DFT results

When TiTaRu2 (P4/mmm) is calculated with DFT (PBE), the density of states within about 0.2 eV of the Fermi level is 0.838 states/eV per atom and the mean Fermi velocity is 3.146 10⁵ m/s. When tetragonal intermetallic TiMoRu2 (P4/mmm, no. 123) is calculated with LAK, the density of states within about 0.2 eV of the Fermi level is 0.640 states/eV per atom and the mean Fermi velocity is 4.897 10⁵ m/s. When rhombohedral As2PI (R-3m, no. 166) (pressurized to 4.5 GPa) is calculated with revPBE+D3(BJ), the density of states within about 0.2 eV of the Fermi level is 0.493 states/eV per atom and the mean Fermi velocity is 8.535 10⁵ m/s. When SmO (F-43m) (at 12 GPa) is calculated with PW91, the density of states within about 0.2 eV of the Fermi level is 3.448 states/eV per atom, the mean Fermi velocity is 0.307 10⁵ m/s, the spin polarisation near the Fermi level is 99.22 % and the largest spin moment on one atom is 5.507 μB. When trigonal Ge2Fe2O5 (P-3m1, no. 164) is calculated with DFT-LDA, the density of states within about 0.2 eV of the Fermi level is 0.646 states/eV per atom, the spin polarisation near the Fermi level is -38.09 % and the largest spin moment on one atom is 3.164 μB. We ran DFT-LDA on tetragonal Tl2SbBi (P-4m2, no. 115) and found that its density of states within about 0.2 eV of the Fermi level is 0.185 states/eV per atom and its mean Fermi velocity is 5.981 10⁵ m/s. When orthorhombic intermetallic AuIn4 (Ccce, no. 68) ((010) in-plane biaxial strain of +1%) is calculated with DFT-LDA, the density of states within about 0.2 eV of the Fermi level is 0.394 states/eV per atom. When monoclinic Ti2NiS2Se2 (Cm, no. 8) (-2% axial strain in the [100] direction) is calculated with DFT (PBEsol), the density of states within about 0.2 eV of the Fermi level is 0.380 states/eV per atom, the energy relative to the unstrained cell is 2.972 meV/atom and the uniaxial stress, positive in tension is -2.807 GPa. We ran vdW-DF-cx on SbNbCl8 (C2/m) and found that its density of states within about 0.2 eV of the Fermi level is 0.183 states/eV per atom. When rhombohedral TiWC2 (titanium tungsten carbide) (R-3m, no. 166) is calculated with DFT-LDA, the density of states within about 0.2 eV of the Fermi level is 0.355 states/eV per atom. When rhombohedral nickel trialuminide (R-3m, no. 166) is calculated with AM05, the density of states within about 0.2 eV of the Fermi level is 0.287 states/eV per atom and the mean Fermi velocity is 7.207 10⁵ m/s. We ran LDA (VWN) on monoclinic Ta3Ti2C5 (tantalum titanium carbide) (C2/m, no. 12) and found that its density of states within about 0.2 eV of the Fermi level is 0.308 states/eV per atom. We ran AM05 on trigonal CoMnSeTe (P3m1, no. 156) (+1.5% axial strain in the [0001] direction) and found that its density of states within about 0.2 eV of the Fermi level is 0.829 states/eV per atom, its mean Fermi velocity is 2.993 10⁵ m/s, its spin polarisation near the Fermi level is -13.87 % and its largest spin moment on one atom is 3.308 μB. We ran DFT-LDA on trigonal MoTaSe3Te (P3m1, no. 156) and found that its density of states within about 0.2 eV of the Fermi level is 0.603 states/eV per atom. We ran RPBE on hexagonal VBC (P-6m2, no. 187) and found that its density of states within about 0.2 eV of the Fermi level is 0.623 states/eV per atom and its mean Fermi velocity is 4.499 10⁵ m/s. When hexagonal ordered NiAs0.5Sb0.5 (P-6m2, no. 187) (+1.5% axial strain in the [11-20] direction) is calculated with DFT (PBEsol), the density of states within about 0.2 eV of the Fermi level is 0.546 states/eV per atom, the mean Fermi velocity is 5.679 10⁵ m/s, the energy relative to the unstrained cell is 1.458 meV/atom and the uniaxial stress, positive in tension is 1.892 GPa. When trigonal GePbCSn (P3m1, no. 156) is calculated with rev-vdW-DF2, the density of states within about 0.2 eV of the Fermi level is 0.310 states/eV per atom. When monoclinic intermetallic NbW2Mo (Pm, no. 6) (pressurized to 2 GPa) is calculated with DFT (PBE), the density of states within about 0.2 eV of the Fermi level is 0.427 states/eV per atom and the mean Fermi velocity is 7.481 10⁵ m/s. When α-Sn (Fd-3m) (+1.5% uniaxial strain along [111]) is calculated with PBE+D3(BJ)+SOC, the density of states within about 0.2 eV of the Fermi level is 0.070 states/eV per atom. When Ni2Cu3 (R-3m) (+3% uniaxial strain along [0001]) is calculated with r2SCAN meta-GGA, the density of states within about 0.2 eV of the Fermi level is 0.617 states/eV per atom and the spin polarisation near the Fermi level is -37.03 %. We ran DFT (PBEsol) on Ca2LaTaN4 (I-4m2) (remark: doubtful) and found that its density of states within about 0.2 eV of the Fermi level is 0.049 states/eV per atom. We ran DFT (PBE) on rutile tungsten dioxide ((001)-plane biaxial strain: +2.4%, cell clamped out of plane) (remark: doubtful) and found that its density of states within about 0.2 eV of the Fermi level is 0.248 states/eV per atom. We ran DFT (PBE) on VSSe (P-6m2) (-2% biaxial strain in the (0001) plane) and found that its density of states within about 0.2 eV of the Fermi level is 0.673 states/eV per atom, its spin polarisation near the Fermi level is -12.24 % and its largest spin moment on one atom is 0.501 μB. We ran DFT-LDA on CuPbSTe (R3m) and found that its density of states within about 0.2 eV of the Fermi level is 0.620 states/eV per atom and its mean Fermi velocity is 5.993 10⁵ m/s.